{"formula": "Ti10PdPt", "sg": "C2/m", "xc": "DFT-PBEsol", "average distance from Pd to its 8 nearest neighbors [angstrom]": 2.704, "average distance from Pt to its 8 nearest neighbors [angstrom]": 2.701}
{"formula": "PdAuSn8", "sg": "P2/c", "xc": "DFT (r2SCAN)", "average distance from Pd to its 8 nearest neighbors [angstrom]": 2.812}